Calculated properties

an isolated pair of neutral Ti and Sr atoms, lowest electronic state found, spin-unrestricted by scalar-relativistic r²SCAN → N<sub>α</sub> − N<sub>β</sub> at R = 0.6 Å 2, N<sub>α</sub> − N<sub>β</sub> at R = 0.7 Å 0.00, N<sub>α</sub> − N<sub>β</sub> at R = 0.8 Å 0.00, N<sub>α</sub> − N<sub>β</sub> at R = 0.9 Å 2, N<sub>α</sub> − N<sub>β</sub> at R = 1 Å 4, N<sub>α</sub> − N<sub>β</sub> at R = 1.1 Å 4
Tc–Lu pair (neutral atoms, isolated), lowest-energy state found, separate α and β spatial orbitals by scalar-relativistic ωB97M-V (remark: unlike r2SCAN's) → N<sub>α</sub> − N<sub>β</sub> at R = 0.4 Å 2
an isolated pair of neutral H and C atoms, lowest electronic state found, spin-unrestricted by scalar-relativistic CCSD(T) (remark: unlike r2SCAN's) → N<sub>α</sub> − N<sub>β</sub> at R = 0.2 Å 1, N<sub>α</sub> − N<sub>β</sub> at R = 0.25 Å 1, N<sub>α</sub> − N<sub>β</sub> at R = 0.3 Å 1, N<sub>α</sub> − N<sub>β</sub> at R = 0.35 Å 1, N<sub>α</sub> − N<sub>β</sub> at R = 0.4 Å 1, N<sub>α</sub> − N<sub>β</sub> at R = 0.45 Å 1
P–V pair (neutral atoms, isolated), lowest-energy state found, separate α and β spatial orbitals by scalar-relativistic PBE0 (remark: unlike r2SCAN's) → N<sub>α</sub> − N<sub>β</sub> at R = 0.8 Å 4, N<sub>α</sub> − N<sub>β</sub> at R = 1.1 Å 2, N<sub>α</sub> − N<sub>β</sub> at R = 1.4 Å 2
Sb–I pair (neutral atoms, isolated), lowest-energy state found, separate α and β spatial orbitals by scalar-relativistic r²SCAN → N<sub>α</sub> − N<sub>β</sub> at R = 0.9 Å 2, N<sub>α</sub> − N<sub>β</sub> at R = 1 Å 2, N<sub>α</sub> − N<sub>β</sub> at R = 1.1 Å 2, N<sub>α</sub> − N<sub>β</sub> at R = 1.2 Å 2, N<sub>α</sub> − N<sub>β</sub> at R = 1.3 Å 2, N<sub>α</sub> − N<sub>β</sub> at R = 1.4 Å 2
Be–Ru pair (neutral atoms, isolated), lowest-energy state found, separate α and β spatial orbitals by scalar-relativistic r²SCAN → N<sub>α</sub> − N<sub>β</sub> at R = 0.125 Å 0.00, N<sub>α</sub> − N<sub>β</sub> at R = 0.15 Å 0.00, N<sub>α</sub> − N<sub>β</sub> at R = 0.2 Å 0.00, N<sub>α</sub> − N<sub>β</sub> at R = 0.25 Å 0.00, N<sub>α</sub> − N<sub>β</sub> at R = 0.3 Å 0.00, N<sub>α</sub> − N<sub>β</sub> at R = 0.35 Å 0.00
an isolated pair of neutral Be and Ti atoms, lowest electronic state found, spin-unrestricted by scalar-relativistic r²SCAN (remark: spin-contaminated, so the true ground state's may differ) → N<sub>α</sub> − N<sub>β</sub> at R = 1.8 Å 4, N<sub>α</sub> − N<sub>β</sub> at R = 2 Å 4
isolated neutral S atom, spin-unrestricted, lowest state obtained by scalar-relativistic r²SCAN → net number of unpaired spins 2, highest occupied orbital energy -6.39 eV
F–W pair (neutral atoms, isolated), lowest-energy state found, separate α and β spatial orbitals by scalar-relativistic PBE0 (remark: unlike r2SCAN's) → N<sub>α</sub> − N<sub>β</sub> at R = 1.6 Å 3
Li–Al pair (neutral atoms, isolated), lowest-energy state found, separate α and β spatial orbitals by scalar-relativistic r²SCAN → N<sub>α</sub> − N<sub>β</sub> at R = 0.05 Å 2, N<sub>α</sub> − N<sub>β</sub> at R = 0.07 Å 2, N<sub>α</sub> − N<sub>β</sub> at R = 0.1 Å 2, N<sub>α</sub> − N<sub>β</sub> at R = 0.125 Å 2, N<sub>α</sub> − N<sub>β</sub> at R = 0.15 Å 2, N<sub>α</sub> − N<sub>β</sub> at R = 0.2 Å 2
Se–Ru pair (neutral atoms, isolated), lowest-energy state found, separate α and β spatial orbitals by scalar-relativistic LDA (remark: unlike r2SCAN's) → N<sub>α</sub> − N<sub>β</sub> at R = 0.3 Å 0.00, N<sub>α</sub> − N<sub>β</sub> at R = 1.2 Å 0.00, N<sub>α</sub> − N<sub>β</sub> at R = 1.8 Å 0.00
an isolated pair of neutral N atoms, lowest electronic state found, spin-unrestricted by scalar-relativistic r²SCAN → N<sub>α</sub> − N<sub>β</sub> at R = 0.05 Å 2, N<sub>α</sub> − N<sub>β</sub> at R = 0.07 Å 0.00, N<sub>α</sub> − N<sub>β</sub> at R = 0.1 Å 0.00, N<sub>α</sub> − N<sub>β</sub> at R = 0.125 Å 0.00, N<sub>α</sub> − N<sub>β</sub> at R = 0.15 Å 0.00, N<sub>α</sub> − N<sub>β</sub> at R = 0.2 Å 0.00
Nb–Sb pair (neutral atoms, isolated), lowest-energy state found, separate α and β spatial orbitals by scalar-relativistic PBE0 (remark: unlike r2SCAN's) → N<sub>α</sub> − N<sub>β</sub> at R = 0.4 Å 0.00, N<sub>α</sub> − N<sub>β</sub> at R = 0.45 Å 0.00
Zr–Cs pair (neutral atoms, isolated), lowest-energy state found, separate α and β spatial orbitals by scalar-relativistic CCSD(T) (remark: unlike r2SCAN's) → N<sub>α</sub> − N<sub>β</sub> at R = 1.5 Å 3, N<sub>α</sub> − N<sub>β</sub> at R = 1.6 Å 3, N<sub>α</sub> − N<sub>β</sub> at R = 2.8 Å 3
Ni–Tc pair (neutral atoms, isolated), lowest-energy state found, separate α and β spatial orbitals by scalar-relativistic r²SCAN → N<sub>α</sub> − N<sub>β</sub> at R = 0.3 Å 3, N<sub>α</sub> − N<sub>β</sub> at R = 0.35 Å 3, N<sub>α</sub> − N<sub>β</sub> at R = 0.4 Å 3, N<sub>α</sub> − N<sub>β</sub> at R = 0.45 Å 3, N<sub>α</sub> − N<sub>β</sub> at R = 0.5 Å 3, N<sub>α</sub> − N<sub>β</sub> at R = 0.6 Å 3
an isolated pair of neutral Ru and I atoms, lowest electronic state found, spin-unrestricted by scalar-relativistic ωB97M-V (remark: unlike r2SCAN's) → N<sub>α</sub> − N<sub>β</sub> at R = 0.45 Å 1
an isolated pair of neutral Tc and La atoms, lowest electronic state found, spin-unrestricted by scalar-relativistic MP2 (remark: unlike r2SCAN's) → N<sub>α</sub> − N<sub>β</sub> at R = 0.7 Å 2, N<sub>α</sub> − N<sub>β</sub> at R = 0.9 Å 2
Ne–Cs pair (neutral atoms, isolated), lowest-energy state found, separate α and β spatial orbitals by scalar-relativistic r²SCAN → N<sub>α</sub> − N<sub>β</sub> at R = 0.7 Å 1, N<sub>α</sub> − N<sub>β</sub> at R = 0.8 Å 1, N<sub>α</sub> − N<sub>β</sub> at R = 0.9 Å 1, N<sub>α</sub> − N<sub>β</sub> at R = 1 Å 1, N<sub>α</sub> − N<sub>β</sub> at R = 1.1 Å 1, N<sub>α</sub> − N<sub>β</sub> at R = 1.2 Å 1
Kr–Sr pair (neutral atoms, isolated), lowest-energy state found, separate α and β spatial orbitals by scalar-relativistic r²SCAN → N<sub>α</sub> − N<sub>β</sub> at R = 0.3 Å 2, N<sub>α</sub> − N<sub>β</sub> at R = 0.35 Å 2, N<sub>α</sub> − N<sub>β</sub> at R = 0.4 Å 2, N<sub>α</sub> − N<sub>β</sub> at R = 0.45 Å 2, N<sub>α</sub> − N<sub>β</sub> at R = 0.5 Å 0.00, N<sub>α</sub> − N<sub>β</sub> at R = 0.6 Å 0.00
He–Xe pair (neutral atoms, isolated), lowest-energy state found, separate α and β spatial orbitals by scalar-relativistic r²SCAN → N<sub>α</sub> − N<sub>β</sub> at R = 1.3 Å 0.00, N<sub>α</sub> − N<sub>β</sub> at R = 1.4 Å 0.00, N<sub>α</sub> − N<sub>β</sub> at R = 1.5 Å 0.00, N<sub>α</sub> − N<sub>β</sub> at R = 1.6 Å 0.00, N<sub>α</sub> − N<sub>β</sub> at R = 1.8 Å 0.00, N<sub>α</sub> − N<sub>β</sub> at R = 2 Å 0.00
Os–Bi pair (neutral atoms, isolated), lowest-energy state found, separate α and β spatial orbitals by scalar-relativistic r²SCAN → N<sub>α</sub> − N<sub>β</sub> at R = 1.1 Å 1, N<sub>α</sub> − N<sub>β</sub> at R = 1.2 Å 1, N<sub>α</sub> − N<sub>β</sub> at R = 1.3 Å 1, N<sub>α</sub> − N<sub>β</sub> at R = 1.4 Å 1, N<sub>α</sub> − N<sub>β</sub> at R = 1.5 Å 1, N<sub>α</sub> − N<sub>β</sub> at R = 1.6 Å 1
Ti–Zr pair (neutral atoms, isolated), lowest-energy state found, separate α and β spatial orbitals by scalar-relativistic r²SCAN (remark: spin-contaminated, so the true ground state's may differ) → N<sub>α</sub> − N<sub>β</sub> at R = 1.2 Å 0.00, N<sub>α</sub> − N<sub>β</sub> at R = 1.3 Å 0.00, N<sub>α</sub> − N<sub>β</sub> at R = 1.4 Å 0.00, N<sub>α</sub> − N<sub>β</sub> at R = 1.5 Å 0.00, N<sub>α</sub> − N<sub>β</sub> at R = 1.6 Å 0.00
isolated neutral Rh atom, spin-unrestricted, lowest state obtained by scalar-relativistic r²SCAN → net number of unpaired spins 3, highest occupied orbital energy -4.94 eV
Fe–Bi pair (neutral atoms, isolated), lowest-energy state found, separate α and β spatial orbitals by scalar-relativistic PBE0 (remark: unlike r2SCAN's) → N<sub>α</sub> − N<sub>β</sub> at R = 0.4 Å 1, N<sub>α</sub> − N<sub>β</sub> at R = 0.9 Å 1, N<sub>α</sub> − N<sub>β</sub> at R = 1.3 Å 3, N<sub>α</sub> − N<sub>β</sub> at R = 1.4 Å 5, N<sub>α</sub> − N<sub>β</sub> at R = 1.5 Å 5, N<sub>α</sub> − N<sub>β</sub> at R = 1.8 Å 3
Ni–W pair (neutral atoms, isolated), lowest-energy state found, separate α and β spatial orbitals by scalar-relativistic r²SCAN → N<sub>α</sub> − N<sub>β</sub> at R = 0.8 Å 4, N<sub>α</sub> − N<sub>β</sub> at R = 0.9 Å 4, N<sub>α</sub> − N<sub>β</sub> at R = 1 Å 4, N<sub>α</sub> − N<sub>β</sub> at R = 1.1 Å 4, N<sub>α</sub> − N<sub>β</sub> at R = 1.2 Å 4, N<sub>α</sub> − N<sub>β</sub> at R = 1.3 Å 4
an isolated pair of neutral Ca and Fe atoms, lowest electronic state found, spin-unrestricted by scalar-relativistic Hartree-Fock (remark: unlike r2SCAN's) → N<sub>α</sub> − N<sub>β</sub> at R = 2 Å 4
Ti–Lu pair (neutral atoms, isolated), lowest-energy state found, separate α and β spatial orbitals by scalar-relativistic LDA (remark: unlike r2SCAN's) → N<sub>α</sub> − N<sub>β</sub> at R = 1.8 Å 1, N<sub>α</sub> − N<sub>β</sub> at R = 2 Å 1
Kr–Ru pair (neutral atoms, isolated), lowest-energy state found, separate α and β spatial orbitals by scalar-relativistic r²SCAN → N<sub>α</sub> − N<sub>β</sub> at R = 0.4 Å 2, N<sub>α</sub> − N<sub>β</sub> at R = 0.45 Å 0.00, N<sub>α</sub> − N<sub>β</sub> at R = 0.5 Å 0.00, N<sub>α</sub> − N<sub>β</sub> at R = 0.6 Å 0.00, N<sub>α</sub> − N<sub>β</sub> at R = 0.7 Å 0.00, N<sub>α</sub> − N<sub>β</sub> at R = 0.8 Å 0.00
Cd–Au pair (neutral atoms, isolated), lowest-energy state found, separate α and β spatial orbitals by scalar-relativistic r²SCAN (remark: spin-contaminated, so the true ground state's may differ) → N<sub>α</sub> − N<sub>β</sub> at R = 0.5 Å 1
an isolated pair of neutral Mn and W atoms, lowest electronic state found, spin-unrestricted by scalar-relativistic LDA (remark: unlike r2SCAN's) → N<sub>α</sub> − N<sub>β</sub> at R = 0.7 Å 1
an isolated pair of neutral Ca and Sr atoms, lowest electronic state found, spin-unrestricted by scalar-relativistic PBE0 (remark: unlike r2SCAN's) → N<sub>α</sub> − N<sub>β</sub> at R = 0.9 Å 2, N<sub>α</sub> − N<sub>β</sub> at R = 1.2 Å 2, N<sub>α</sub> − N<sub>β</sub> at R = 2.8 Å 0.00
Nb–Ta pair (neutral atoms, isolated), lowest-energy state found, separate α and β spatial orbitals by scalar-relativistic r²SCAN → N<sub>α</sub> − N<sub>β</sub> at R = 1.4 Å 0.00, N<sub>α</sub> − N<sub>β</sub> at R = 1.5 Å 0.00, N<sub>α</sub> − N<sub>β</sub> at R = 1.6 Å 2, N<sub>α</sub> − N<sub>β</sub> at R = 1.8 Å 2